Relaxed structures from a DFT study of these cases:
- a Si vacancy with added H near the interface of SiO2 on 4H-SiC(11-20)
- a Si vacancy near the interface of SiO2 on 4H-SiC(11-20)

They can include metastable forms and reference structures, such as a clean host or a free molecule. Learned potentials proposed many of the starting structures, and made any amorphous part.

A periodic cell (C80H5O57Si105, charge -1), relaxed in r2SCAN:
247
Lattice="10.6618 0 0 0 10.0772 0 0.455 0.5969 26.1351" pbc="T T T"
C 8.093 2.118 0.52
Si 2.795 0.159 0.623
C 2.812 2.082 0.586
C 6.409 9.523 0.615
Si 8.11 0.215 0.715
Si 4.561 5.192 0.721
C 4.542 7.081 0.658
C 10.04 7.226 0.738
Si 6.334 7.627 0.663
Si 1.007 2.637 0.769
Si 6.319 2.728 0.769
C 0.922 4.534 0.778
C 6.327 4.6 0.813
Si 9.91 5.356 0.786
C 1.077 9.518 0.757
Si 1.166 7.673 0.889
Si 9.009 2.733 2.14
Si 0.116 0.175 2.228
Si 5.438 0.153 2.164
Si 3.685 2.672 2.189
C 3.673 4.556 2.238
C 7.26 7.111 2.218
Si 9.037 7.774 2.235
C 3.664 9.62 2.194
C 9.004 9.662 2.227
C 5.45 2.042 2.255
C 0.108 2.059 2.26
C 9.016 4.624 2.266
Si 1.9 5.165 2.293
Si 7.237 5.227 2.309
Si 3.709 7.716 2.253
C 1.972 7.036 2.37
C 2.782 2.062 3.739
C 8.122 2.091 3.717
C 6.347 9.619 3.722
Si 2.791 0.17 3.752
Si 8.118 0.198 3.762
Si 1 2.683 3.8
Si 6.339 2.685 3.785
C 1.005 4.565 3.82
C 6.337 4.575 3.809
Si 4.565 5.202 3.786
Si 9.898 5.216 3.811
C 4.601 7.102 3.774
C 9.905 7.118 3.781
Si 1.026 7.722 3.828
Si 6.369 7.735 3.768
C 1.017 9.612 3.764
Si 0.123 0.171 5.316
Si 5.454 0.169 5.29
C 0.117 2.062 5.327
C 5.452 2.062 5.313
Si 3.672 2.685 5.299
Si 9.005 2.696 5.298
C 3.674 4.576 5.316
C 9.006 4.583 5.33
Si 7.229 5.209 5.34
C 1.911 7.101 5.348
C 7.242 7.106 5.307
Si 3.689 7.726 5.315
Si 9.014 7.736 5.321
C 3.678 9.615 5.292
C 9.003 9.627 5.297
Si 1.899 5.205 5.35
Si 2.788 0.17 6.844
Si 8.119 0.175 6.847
C 2.782 2.064 6.834
C 8.116 2.069 6.835
C 4.573 7.102 6.842
C 9.904 7.107 6.849
Si 6.349 7.728 6.849
C 6.342 9.617 6.83
Si 1.004 2.689 6.876
Si 6.337 2.688 6.861
C 1.007 4.577 6.879
C 6.338 4.577 6.862
Si 4.563 5.207 6.863
Si 9.896 5.211 6.874
Si 1.017 7.729 6.878
C 1.01 9.618 6.852
C 5.444 2.063 8.391
C 10.779 2.07 8.413
Si 3.667 2.688 8.386
Si 9.001 2.695 8.397
C 3.662 4.576 8.388
C 9.009 4.583 8.396
Si 1.89 5.209 8.429
Si 7.231 5.206 8.404
C 1.906 7.106 8.403
C 7.241 7.103 8.376
Si 3.682 7.726 8.384
Si 9.018 7.725 8.394
C 3.674 9.615 8.377
C 9.007 9.615 8.376
Si 5.45 10.247 8.383
Si 10.782 10.253 8.403
C 2.778 2.062 9.913
C 8.106 2.052 9.913
Si 6.337 2.692 9.94
C 6.316 4.578 9.914
Si 4.561 5.204 9.927
C 4.58 7.098 9.898
C 9.914 7.105 9.919
Si 1.021 7.73 9.947
Si 6.357 7.725 9.918
C 1.006 9.625 9.938
C 6.337 9.614 9.915
Si 2.783 10.246 9.929
Si 8.114 10.249 9.918
Si 1 2.699 9.976
C 1.01 4.582 9.974
Si 9.891 5.208 9.986
C 8.906 4.522 11.371
C 7.272 7.104 11.433
Si 3.7 7.71 11.435
C 9.001 9.63 11.445
C 5.441 2.065 11.482
C 10.769 2.094 11.53
Si 3.664 2.685 11.451
Si 8.988 2.708 11.473
C 3.692 4.566 11.467
Si 1.9 5.213 11.532
Si 7.238 5.197 11.457
C 1.929 7.108 11.465
Si 9.044 7.743 11.454
C 3.677 9.601 11.458
Si 5.44 10.252 11.46
Si 10.78 10.271 11.491
C 2.751 2.03 12.932
H 9.973 6.113 12.933
C 4.652 7.035 12.902
Si 6.387 7.735 12.947
C 8.076 2.027 12.982
Si 6.336 2.686 13.041
C 6.369 4.565 13.005
Si 4.602 5.154 13.014
C 9.969 7.206 12.981
Si 1.086 7.75 13.02
C 1.014 9.627 13.018
C 6.305 9.624 12.988
Si 2.775 10.238 13.002
Si 8.084 10.223 12.984
Si 1.02 2.759 13.095
C 1.267 4.577 13.135
Si 8.996 2.718 14.398
Si 7.337 5.289 14.44
Si 3.869 7.676 14.405
Si 3.585 2.608 14.452
C 9.047 4.55 14.471
C 2.092 7.208 14.543
C 7.28 7.153 14.484
Si 9.038 7.706 14.509
C 3.735 9.519 14.493
C 8.993 9.562 14.468
Si 10.707 10.215 14.517
C 5.371 2.033 14.582
C 10.736 2.02 14.591
C 3.788 4.505 14.625
Si 2.043 5.316 14.627
Si 5.462 10.216 14.587
H 8.501 9.946 15.368
H 2.883 2.104 15.65
O 4.778 7.252 15.739
O 6.509 4.999 15.838
Si 10.08 5.302 15.817
O 9.745 6.912 15.805
O 6.219 9.45 15.838
O 3.07 9.481 15.821
O 8.446 2.322 15.929
O 5.516 2.679 15.9
O 1.028 5.054 15.876
O 0.567 9.46 15.875
O 0.33 2.424 16.001
Si 5.064 4.28 15.986
Si 6.319 7.799 15.956
Si 1.794 8.405 15.957
Si 9.658 2.829 16.906
O 9.591 4.451 17.146
O 4.44 4.628 17.433
O 6.957 7.47 17.426
O 1.677 7.608 17.353
O 9.626 2.117 18.331
Si 1.746 7.786 18.944
Si 7.185 8.104 18.905
Si 4.591 4.285 18.986
O 8.624 8.866 18.973
O 3.321 8.036 19.233
O 5.88 9.04 19.155
O 4.008 2.828 19.291
O 6.15 4.308 19.391
O 0.65 8.911 19.363
O 3.75 10.439 19.614
O 1.419 6.464 19.835
Si 9.319 2.125 19.904
O 3.785 5.332 19.895
Si 4.428 9.021 19.855
Si 9.851 9.213 19.992
O 7.222 7.066 20.144
Si 3.317 1.746 20.235
O 1.723 1.978 20.244
O 7.773 2.43 20.224
O 9.719 0.672 20.438
O 10.187 3.216 20.723
Si 6.889 3.688 20.688
Si 2.494 5.7 20.786
Si 1.008 2.975 21.297
O 1.785 4.387 21.391
O 7.758 4.859 21.364
O 9.734 8.419 21.389
O 4.61 8.655 21.421
Si 7.193 6.348 21.591
O 3.723 1.783 21.799
O 5.806 3.26 21.787
O 3.035 6.608 22.022
O 5.674 6.364 22.169
Si 4.423 7.37 22.386
Si 4.995 2.206 22.678
O 8.125 7.006 22.737
O 1.014 2.304 22.783
Si 8.996 8.361 22.815
O 5.898 0.921 22.988
O 7.993 9.583 23.129
Si 7.19 0.663 23.924
O 8.072 2.029 23.928
O 4.412 7.892 23.913
O 10.034 3.773 24.045
O 10.137 8.287 23.967
O 4.518 2.885 24.051
Si 0.853 3.135 24.16
O 2.217 4.026 24.34
O 7.586 4.564 24.435
Si 8.638 3.306 24.749
Si 3.627 3.666 25.129
Si 3.957 8.352 25.382
Si 10.297 8.982 25.41
O 6.47 10.47 25.379
O 4.311 5.095 25.531
Si 7.759 5.796 25.506
O 7.44 7.42 25.464
O 0.961 9.959 25.528
O 3.864 9.992 25.481
O 9.141 10.116 25.525
O 0.753 2.454 25.632
H 6.007 2.887 25.738
O 9.37 5.653 25.68
O 2.466 7.746 25.702
H 1.905 5.529 26.045

A periodic cell (C80H5O57Si105, charge -1), relaxed in r2SCAN:
247
Lattice="10.6618 0 0 0 10.0772 0 0.455 0.5969 26.1351" pbc="T T T"
C 8.101 2.115 0.52
Si 2.803 0.156 0.621
C 2.822 2.079 0.583
C 6.416 9.52 0.615
Si 8.117 0.212 0.714
Si 4.569 5.189 0.72
C 4.549 7.079 0.659
C 10.047 7.223 0.738
Si 6.341 7.625 0.663
Si 1.017 2.634 0.767
Si 6.327 2.725 0.768
C 0.93 4.531 0.775
C 6.334 4.598 0.812
Si 9.918 5.353 0.784
C 1.083 9.514 0.755
Si 1.172 7.67 0.888
Si 9.018 2.73 2.138
Si 0.124 0.172 2.226
Si 5.446 0.15 2.164
Si 3.694 2.669 2.187
C 3.682 4.553 2.237
C 7.268 7.109 2.219
Si 9.044 7.772 2.235
C 3.672 9.617 2.193
C 9.012 9.659 2.226
C 5.459 2.039 2.255
C 0.117 2.056 2.258
C 9.025 4.622 2.264
Si 1.908 5.163 2.289
Si 7.246 5.224 2.308
Si 3.717 7.713 2.253
C 1.98 7.033 2.37
C 2.791 2.06 3.737
C 8.131 2.088 3.716
C 6.354 9.616 3.723
Si 2.799 0.167 3.751
Si 8.126 0.195 3.762
Si 1.009 2.68 3.797
Si 6.348 2.682 3.785
C 1.014 4.562 3.815
C 6.346 4.573 3.81
Si 4.575 5.199 3.785
Si 9.907 5.213 3.808
C 4.609 7.1 3.774
C 9.912 7.115 3.781
Si 1.033 7.719 3.827
Si 6.377 7.732 3.769
C 1.025 9.609 3.762
Si 0.131 0.168 5.314
Si 5.462 0.167 5.291
C 0.125 2.059 5.323
C 5.461 2.06 5.312
Si 3.682 2.683 5.297
Si 9.013 2.694 5.295
C 3.685 4.573 5.315
C 9.016 4.581 5.326
Si 1.91 5.202 5.344
Si 7.239 5.207 5.34
C 1.919 7.099 5.348
C 7.25 7.104 5.309
Si 3.697 7.723 5.315
Si 9.022 7.733 5.322
C 3.686 9.613 5.291
C 9.011 9.624 5.298
Si 2.795 0.167 6.843
Si 8.127 0.172 6.848
C 2.792 2.062 6.832
C 8.124 2.066 6.832
C 4.582 7.1 6.843
C 1.018 9.616 6.85
C 6.349 9.615 6.831
Si 1.013 2.686 6.87
Si 6.347 2.687 6.86
C 1.019 4.574 6.87
C 6.351 4.576 6.865
Si 4.575 5.204 6.861
Si 9.907 5.208 6.868
C 9.911 7.105 6.853
Si 1.025 7.727 6.877
Si 6.358 7.726 6.852
C 5.454 2.063 8.391
C 10.786 2.066 8.407
Si 3.677 2.686 8.382
Si 9.009 2.693 8.393
C 3.68 4.574 8.387
C 9.023 4.58 8.388
Si 1.905 5.206 8.415
Si 7.247 5.205 8.409
C 1.914 7.103 8.402
C 7.248 7.102 8.383
Si 3.69 7.723 8.385
Si 9.025 7.723 8.402
C 3.681 9.613 8.377
C 9.013 9.612 8.379
Si 5.458 10.245 8.385
Si 10.787 10.249 8.4
C 8.11 2.044 9.905
C 2.786 2.059 9.907
Si 6.346 2.692 9.941
C 6.343 4.578 9.928
Si 4.582 5.202 9.929
C 4.586 7.096 9.902
C 9.919 7.103 9.93
Si 1.024 7.728 9.947
Si 6.364 7.723 9.927
C 1.01 9.621 9.936
C 6.34 9.612 9.919
Si 2.787 10.244 9.926
Si 8.117 10.245 9.92
Si 1.008 2.693 9.964
C 1.027 4.578 9.953
Si 9.909 5.207 9.971
C 8.936 4.52 11.348
Si 3.674 2.684 11.441
C 7.271 7.104 11.449
Si 3.701 7.713 11.438
C 5.448 2.068 11.481
C 10.774 2.085 11.519
Si 8.998 2.707 11.471
C 3.704 4.565 11.459
Si 1.939 5.212 11.486
Si 7.261 5.204 11.486
C 1.929 7.105 11.465
Si 9.049 7.712 11.486
C 3.678 9.604 11.457
C 8.999 9.625 11.455
Si 5.443 10.255 11.463
Si 10.775 10.261 11.487
C 2.75 2.033 12.921
C 4.647 7.041 12.908
C 8.082 2.049 12.99
Si 6.337 2.699 13.043
C 6.366 4.576 13.028
Si 4.6 5.161 13.012
C 9.945 7.284 13.037
Si 1.067 7.73 13.026
Si 6.385 7.745 12.962
C 1.002 9.629 13.018
C 6.302 9.635 12.994
Si 2.77 10.237 12.996
Si 8.083 10.237 12.997
Si 1.032 2.733 13.07
C 1.202 4.602 13.073
H 10.834 4.979 13.086
Si 3.576 2.602 14.447
Si 8.983 2.778 14.412
Si 3.858 7.69 14.405
C 8.969 4.608 14.548
Si 7.295 5.314 14.501
C 2.083 7.215 14.542
C 7.251 7.179 14.512
Si 9.014 7.713 14.549
C 3.726 9.532 14.487
C 8.969 9.59 14.497
Si 10.686 10.232 14.518
C 5.364 2.047 14.576
C 10.726 2.051 14.579
C 3.742 4.503 14.608
Si 2.022 5.328 14.613
Si 5.452 10.231 14.59
H 8.482 9.998 15.391
H 2.88 2.088 15.642
O 0.963 5.076 15.816
O 4.744 7.278 15.753
O 3.056 9.495 15.812
O 8.468 2.34 15.947
O 5.502 2.71 15.885
O 6.409 5.066 15.875
Si 10.012 5.339 15.864
O 9.702 6.956 15.879
O 0.559 9.48 15.872
O 6.189 9.475 15.856
O 0.351 2.441 15.988
Si 4.998 4.296 15.992
Si 6.286 7.824 15.974
Si 1.781 8.419 15.955
Si 9.691 2.838 16.918
O 9.632 4.452 17.21
O 4.348 4.604 17.437
O 6.92 7.497 17.445
O 1.671 7.623 17.353
O 9.677 2.093 18.329
Si 1.739 7.788 18.946
Si 7.16 8.136 18.918
Si 4.556 4.26 18.985
O 8.609 8.879 18.98
O 3.324 8.001 19.236
O 5.859 9.081 19.169
O 4.055 2.77 19.283
O 6.119 4.337 19.372
O 0.644 8.917 19.366
O 3.658 10.402 19.645
O 1.397 6.47 19.838
Si 9.317 2.123 19.892
O 3.725 5.266 19.917
Si 4.404 9.015 19.865
Si 9.843 9.217 19.996
Si 3.304 1.742 20.243
O 1.722 2.037 20.239
O 7.763 2.45 20.156
O 7.19 7.097 20.156
O 9.702 0.674 20.451
Si 6.881 3.699 20.649
O 10.16 3.213 20.736
Si 2.455 5.7 20.803
Si 0.982 2.993 21.311
O 7.749 4.868 21.331
O 1.715 4.423 21.443
O 9.729 8.415 21.39
O 4.606 8.647 21.427
Si 7.179 6.351 21.588
O 3.721 1.789 21.803
O 5.82 3.249 21.763
O 3.022 6.613 22.023
O 5.662 6.349 22.171
Si 4.416 7.362 22.389
Si 5.005 2.211 22.668
O 8.116 7.001 22.736
O 1.008 2.293 22.785
Si 8.991 8.354 22.816
O 5.9 0.922 22.987
O 7.991 9.578 23.133
Si 7.192 0.661 23.923
O 8.078 2.025 23.928
O 4.415 7.883 23.915
O 4.538 2.9 24.04
O 10.042 3.771 24.049
O 10.134 8.279 23.967
Si 0.859 3.127 24.162
O 2.225 4.015 24.34
O 7.593 4.561 24.433
Si 8.644 3.302 24.748
Si 3.639 3.664 25.125
Si 3.963 8.347 25.383
Si 10.302 8.977 25.407
O 6.475 10.47 25.381
O 4.316 5.094 25.531
Si 7.766 5.794 25.505
O 7.446 7.418 25.464
O 0.968 9.953 25.526
O 3.871 9.987 25.48
O 9.149 10.113 25.525
O 0.759 2.447 25.634
H 6.014 2.885 25.738
O 9.376 5.652 25.678
O 2.473 7.741 25.703
H 1.912 5.526 26.04

A periodic cell (C80H5O57Si105, charge +1), relaxed in r2SCAN:
247
Lattice="10.6618 0 0 0 10.0772 0 0.455 0.5969 26.1351" pbc="T T T"
C 8.095 2.116 0.517
Si 2.796 0.16 0.616
C 2.814 2.081 0.583
C 6.411 9.521 0.609
Si 8.111 0.214 0.705
Si 4.563 5.191 0.712
C 4.544 7.08 0.659
C 10.043 7.224 0.736
Si 6.335 7.626 0.655
Si 1.01 2.635 0.76
Si 6.322 2.726 0.76
C 0.924 4.532 0.772
C 6.328 4.598 0.808
Si 9.913 5.355 0.774
C 1.08 9.516 0.754
Si 1.168 7.672 0.882
Si 9.012 2.731 2.126
Si 0.117 0.173 2.218
Si 5.44 0.152 2.154
Si 3.689 2.67 2.178
C 3.676 4.554 2.236
C 7.262 7.109 2.217
Si 3.711 7.714 2.245
Si 9.038 7.773 2.225
C 3.667 9.618 2.193
C 9.006 9.66 2.224
C 5.453 2.039 2.253
C 0.111 2.057 2.257
C 9.018 4.622 2.26
Si 1.903 5.164 2.28
Si 7.24 5.225 2.297
C 1.974 7.034 2.369
Si 2.793 0.168 3.742
C 2.786 2.06 3.738
C 8.125 2.088 3.715
C 6.349 9.616 3.722
Si 8.119 0.195 3.75
Si 1.004 2.68 3.786
Si 6.343 2.682 3.774
C 1.008 4.562 3.814
C 6.34 4.572 3.807
Si 4.568 5.2 3.774
Si 9.901 5.213 3.794
C 4.603 7.1 3.775
C 9.906 7.115 3.781
Si 1.027 7.72 3.817
Si 6.371 7.733 3.757
C 1.019 9.61 3.763
Si 0.125 0.167 5.302
Si 5.456 0.166 5.277
C 0.12 2.058 5.324
C 5.455 2.059 5.313
Si 3.676 2.682 5.285
Si 9.008 2.692 5.28
C 3.677 4.572 5.316
C 9.009 4.579 5.322
Si 1.904 5.203 5.331
Si 7.233 5.207 5.324
C 1.913 7.098 5.348
C 7.244 7.103 5.309
Si 3.691 7.724 5.303
Si 9.015 7.733 5.309
C 3.68 9.612 5.293
C 9.006 9.623 5.298
Si 2.791 0.166 6.832
Si 8.12 0.169 6.833
C 2.787 2.061 6.835
C 8.118 2.063 6.833
Si 6.341 2.683 6.846
Si 4.569 5.205 6.846
Si 9.898 5.207 6.846
C 4.576 7.099 6.845
Si 6.351 7.726 6.837
C 6.344 9.614 6.833
Si 1.01 2.684 6.856
C 1.011 4.573 6.872
C 6.342 4.573 6.862
C 9.906 7.103 6.854
Si 1.02 7.727 6.864
C 1.013 9.615 6.853
C 5.45 2.059 8.394
C 10.783 2.064 8.411
Si 3.674 2.682 8.371
Si 9.004 2.683 8.372
C 3.675 4.572 8.392
C 9.009 4.573 8.38
Si 1.904 5.207 8.396
Si 7.232 5.206 8.384
C 1.911 7.102 8.406
C 7.242 7.1 8.383
Si 3.687 7.725 8.372
Si 9.017 7.724 8.381
C 3.677 9.612 8.382
C 9.009 9.611 8.382
Si 5.454 10.243 8.372
Si 10.784 10.247 8.388
C 8.109 2.044 9.914
C 2.784 2.058 9.914
Si 6.333 2.68 9.931
C 6.334 4.569 9.932
Si 4.567 5.208 9.913
Si 9.902 5.202 9.902
C 4.583 7.096 9.907
C 9.92 7.096 9.927
Si 1.025 7.733 9.931
Si 6.36 7.725 9.912
C 1.009 9.621 9.941
C 6.336 9.612 9.925
Si 2.788 10.241 9.918
Si 8.112 10.232 9.91
Si 1.011 2.685 9.951
C 1.019 4.575 9.952
Si 3.665 2.675 11.441
Si 8.989 2.673 11.435
C 8.972 4.535 11.368
Si 3.713 7.715 11.437
C 5.445 2.071 11.493
C 10.773 2.08 11.525
C 3.696 4.558 11.491
Si 1.908 5.236 11.461
Si 7.234 5.202 11.45
C 1.93 7.11 11.472
C 7.273 7.1 11.451
Si 9.038 7.707 11.453
C 3.676 9.604 11.467
C 9.006 9.617 11.474
Si 10.782 10.249 11.48
Si 5.444 10.255 11.463
H 9.494 4.885 12.255
C 2.752 2.032 12.941
C 4.659 7.047 12.916
C 8.093 2.061 12.986
Si 6.337 2.699 13.048
C 6.394 4.583 13.025
Si 4.616 5.169 13.025
Si 1.114 7.71 13.046
Si 6.394 7.755 12.964
C 0.987 9.615 13.032
C 6.309 9.641 13
Si 2.774 10.218 13.008
Si 8.085 10.24 13.002
Si 1.009 2.704 13.082
C 1.347 4.553 13.11
C 9.959 7.285 13.067
Si 9.016 2.778 14.389
Si 3.882 7.692 14.422
Si 3.589 2.605 14.471
C 9.067 4.658 14.546
Si 7.31 5.342 14.484
C 7.264 7.193 14.524
C 3.73 9.534 14.507
C 8.979 9.599 14.504
Si 10.7 10.221 14.543
C 5.376 2.046 14.586
C 10.731 2.045 14.608
C 3.785 4.505 14.62
C 2.105 7.219 14.566
Si 9.014 7.726 14.601
Si 5.462 10.231 14.6
Si 2.074 5.35 14.678
H 8.475 9.972 15.406
H 2.876 2.109 15.663
O 4.768 7.266 15.758
O 3.078 9.495 15.83
O 8.441 2.465 15.913
O 5.507 2.687 15.902
O 6.491 5.008 15.861
O 1.021 5.074 15.872
Si 10.084 5.376 15.922
O 9.745 6.979 15.899
O 0.578 9.477 15.886
O 6.202 9.478 15.86
O 0.327 2.454 15.997
Si 5.05 4.282 16.027
Si 6.299 7.832 16.009
Si 1.804 8.422 16
Si 9.666 2.868 16.94
O 9.629 4.485 17.215
O 4.402 4.629 17.444
O 6.96 7.478 17.442
O 1.676 7.6 17.365
O 9.607 2.1 18.318
Si 7.187 8.109 18.94
Si 4.572 4.288 19.014
Si 1.748 7.79 18.973
O 8.627 8.863 18.97
O 3.323 8.051 19.22
O 5.878 9.04 19.154
O 3.971 2.838 19.293
O 6.141 4.299 19.371
O 0.645 8.916 19.353
O 3.763 10.448 19.61
O 1.418 6.466 19.848
Si 9.309 2.119 19.912
O 3.782 5.355 19.903
Si 4.428 9.028 19.867
Si 9.85 9.208 20.003
Si 3.303 1.742 20.247
O 1.707 1.958 20.243
O 7.762 2.428 20.199
O 7.223 7.06 20.157
O 9.713 0.668 20.435
O 10.185 3.218 20.7
Si 6.878 3.681 20.679
Si 2.488 5.698 20.807
Si 1 2.965 21.295
O 1.786 4.373 21.382
O 7.749 4.847 21.356
O 9.732 8.408 21.389
O 4.606 8.646 21.423
Si 7.191 6.336 21.607
O 3.707 1.777 21.807
O 5.785 3.249 21.761
O 3.029 6.606 22.038
O 5.67 6.355 22.172
Si 4.423 7.364 22.395
Si 4.989 2.199 22.676
O 8.131 6.991 22.745
O 0.999 2.296 22.779
Si 8.996 8.351 22.82
O 5.897 0.916 22.979
O 7.991 9.573 23.127
Si 7.188 0.656 23.916
O 8.071 2.023 23.923
O 4.423 7.891 23.917
O 4.529 2.887 24.048
O 10.034 3.773 24.043
O 10.142 8.28 23.965
Si 0.849 3.128 24.157
O 2.216 4.016 24.335
O 7.582 4.559 24.431
Si 8.636 3.302 24.737
Si 3.629 3.666 25.12
Si 3.96 8.352 25.38
Si 10.302 8.981 25.403
O 6.47 10.467 25.376
O 4.308 5.095 25.529
Si 7.76 5.795 25.496
O 7.44 7.419 25.461
O 0.967 9.955 25.528
O 3.868 9.991 25.481
O 9.146 10.114 25.522
O 0.751 2.449 25.631
H 6.005 2.879 25.736
O 9.369 5.652 25.674
O 2.471 7.742 25.703
H 1.907 5.526 26.037

A periodic cell (C80H5O57Si105, charge +1), relaxed in r2SCAN:
247
Lattice="10.6618 0 0 0 10.0772 0 0.455 0.5969 26.1351" pbc="T T T"
C 8.099 2.122 0.522
Si 2.8 0.165 0.617
C 2.818 2.086 0.587
C 6.414 9.527 0.611
Si 8.115 0.22 0.708
Si 4.566 5.197 0.715
C 4.547 7.086 0.659
C 10.046 7.229 0.739
Si 6.338 7.632 0.657
Si 1.014 2.641 0.765
Si 6.326 2.732 0.764
C 0.928 4.538 0.779
C 6.331 4.604 0.814
Si 9.917 5.361 0.782
C 1.082 9.522 0.755
Si 1.171 7.677 0.883
Si 9.016 2.737 2.131
Si 0.12 0.179 2.22
Si 5.443 0.158 2.156
Si 3.693 2.676 2.181
C 3.679 4.56 2.24
C 7.265 7.116 2.22
Si 3.714 7.72 2.246
Si 9.041 7.779 2.228
C 3.67 9.624 2.195
C 9.009 9.666 2.228
C 5.457 2.046 2.257
C 0.114 2.063 2.262
C 9.021 4.628 2.271
Si 1.907 5.17 2.284
Si 7.244 5.232 2.303
C 1.977 7.04 2.371
Si 2.796 0.174 3.743
C 2.789 2.066 3.742
C 8.129 2.095 3.722
C 6.352 9.623 3.724
Si 8.122 0.202 3.753
Si 1.008 2.686 3.79
Si 6.346 2.689 3.779
C 1.011 4.568 3.82
C 6.344 4.579 3.814
Si 4.572 5.207 3.778
Si 9.906 5.221 3.804
C 4.606 7.106 3.776
C 9.91 7.121 3.784
Si 1.031 7.727 3.819
Si 6.374 7.739 3.759
C 1.022 9.616 3.764
Si 0.128 0.173 5.304
Si 5.459 0.172 5.28
C 0.123 2.064 5.328
C 5.458 2.066 5.317
Si 3.679 2.689 5.289
Si 9.012 2.698 5.288
C 3.681 4.579 5.32
C 9.011 4.585 5.341
Si 1.908 5.21 5.335
Si 7.236 5.216 5.332
C 1.917 7.105 5.349
C 7.247 7.111 5.311
Si 3.695 7.73 5.304
Si 9.018 7.74 5.311
C 3.684 9.619 5.293
C 9.009 9.631 5.3
Si 2.794 0.172 6.833
Si 8.123 0.175 6.836
C 2.79 2.067 6.838
C 8.121 2.071 6.84
C 4.579 7.106 6.845
Si 6.354 7.734 6.839
C 6.346 9.621 6.834
Si 1.012 2.689 6.86
Si 6.344 2.691 6.853
C 1.016 4.579 6.878
C 6.346 4.58 6.87
Si 4.572 5.213 6.851
Si 9.91 5.22 6.863
C 9.91 7.111 6.855
Si 1.024 7.734 6.865
C 1.016 9.621 6.852
C 5.451 2.066 8.397
C 10.783 2.069 8.412
Si 3.673 2.687 8.375
Si 9.007 2.688 8.385
C 3.68 4.577 8.396
C 9.007 4.577 8.412
Si 1.907 5.215 8.4
Si 7.233 5.217 8.397
C 1.913 7.108 8.404
C 7.244 7.108 8.383
Si 3.69 7.732 8.373
Si 9.02 7.73 8.383
C 3.679 9.618 8.38
C 9.011 9.617 8.38
Si 5.456 10.248 8.374
Si 10.787 10.251 8.388
C 2.781 2.061 9.913
C 8.107 2.054 9.913
Si 6.334 2.686 9.939
C 6.339 4.575 9.936
Si 4.564 5.22 9.921
C 4.585 7.104 9.904
C 9.919 7.108 9.925
Si 1.028 7.738 9.931
Si 6.362 7.73 9.915
C 1.01 9.625 9.937
C 6.339 9.618 9.922
Si 2.788 10.244 9.918
Si 8.117 10.238 9.913
Si 1.007 2.686 9.954
C 1.022 4.577 9.955
Si 9.926 5.228 9.951
C 8.909 4.486 11.341
Si 3.66 2.676 11.441
C 7.275 7.108 11.448
Si 3.706 7.717 11.436
C 5.438 2.067 11.489
C 10.773 2.076 11.522
Si 8.99 2.646 11.476
C 3.693 4.559 11.485
Si 1.911 5.239 11.46
Si 7.218 5.222 11.487
C 1.928 7.112 11.467
Si 9.047 7.746 11.455
C 3.674 9.606 11.463
C 9.002 9.626 11.453
Si 5.44 10.25 11.462
Si 10.783 10.249 11.48
C 2.756 2.034 12.937
C 4.649 7.04 12.909
C 8.067 2.021 12.982
Si 6.324 2.684 13.045
C 6.362 4.567 13.016
Si 4.598 5.167 13.024
H 9.955 6.114 12.968
C 9.967 7.2 12.999
Si 6.383 7.743 12.961
Si 1.087 7.755 13.025
C 1.009 9.626 13.021
C 6.298 9.627 12.996
Si 2.771 10.226 13.006
Si 8.076 10.214 12.99
Si 1.001 2.688 13.083
C 1.356 4.519 13.09
Si 8.976 2.702 14.402
Si 3.871 7.684 14.416
Si 3.582 2.6 14.469
C 9.014 4.545 14.465
Si 7.297 5.306 14.462
C 2.089 7.211 14.55
C 7.268 7.16 14.499
Si 9.023 7.715 14.526
C 3.724 9.528 14.506
C 8.983 9.566 14.478
Si 10.7 10.203 14.527
C 5.366 2.037 14.589
C 10.72 2.018 14.599
C 3.772 4.501 14.616
Si 5.459 10.218 14.6
Si 2.062 5.346 14.664
H 8.491 9.948 15.38
H 2.863 2.105 15.657
O 4.773 7.255 15.743
O 0.992 5.03 15.832
O 6.482 4.993 15.848
Si 10.053 5.315 15.828
O 9.736 6.917 15.811
O 3.067 9.478 15.826
O 6.213 9.456 15.846
O 8.428 2.326 15.924
O 5.49 2.679 15.905
O 0.565 9.457 15.877
O 0.312 2.424 15.991
Si 5.039 4.277 16.025
Si 6.312 7.809 15.99
Si 1.791 8.403 15.99
Si 9.639 2.817 16.921
O 9.551 4.447 17.118
O 4.398 4.63 17.444
O 6.964 7.462 17.431
O 1.665 7.582 17.358
O 9.626 2.118 18.334
Si 7.181 8.101 18.927
Si 4.569 4.287 19.014
Si 1.738 7.782 18.964
O 8.619 8.86 18.967
O 5.87 9.029 19.137
O 3.312 8.052 19.212
O 3.965 2.839 19.293
O 0.636 8.908 19.345
O 6.138 4.295 19.371
O 3.765 10.448 19.608
O 1.415 6.461 19.848
Si 9.312 2.12 19.922
O 3.783 5.356 19.904
Si 4.423 9.023 19.856
Si 9.843 9.204 19.998
Si 3.303 1.74 20.247
O 7.764 2.429 20.204
O 7.216 7.06 20.153
O 1.706 1.954 20.251
O 9.71 0.664 20.435
O 10.184 3.213 20.724
Si 6.878 3.683 20.68
Si 2.487 5.697 20.808
Si 1.004 2.962 21.304
O 1.79 4.371 21.387
O 7.749 4.851 21.355
O 9.73 8.407 21.388
O 4.605 8.643 21.413
Si 7.188 6.339 21.604
O 3.711 1.777 21.807
O 5.787 3.253 21.766
O 3.026 6.608 22.038
O 5.668 6.355 22.173
Si 4.421 7.366 22.391
Si 4.991 2.201 22.677
O 8.125 6.997 22.744
O 1.008 2.296 22.79
Si 8.995 8.354 22.819
O 5.899 0.919 22.982
O 7.996 9.579 23.13
Si 7.191 0.661 23.918
O 8.074 2.028 23.928
O 4.421 7.898 23.913
O 10.038 3.777 24.048
O 10.141 8.282 23.966
O 4.529 2.889 24.051
Si 0.854 3.132 24.163
O 2.219 4.023 24.342
O 7.586 4.564 24.436
Si 8.64 3.307 24.741
Si 3.633 3.67 25.123
Si 3.962 8.357 25.378
Si 10.303 8.985 25.403
O 6.473 10.473 25.379
O 4.313 5.099 25.532
Si 7.764 5.799 25.501
O 7.446 7.423 25.465
O 0.97 9.959 25.529
O 3.871 9.996 25.482
O 9.15 10.119 25.526
O 0.754 2.454 25.637
H 6.009 2.883 25.74
O 9.372 5.653 25.684
O 2.474 7.747 25.705
H 1.909 5.532 26.043
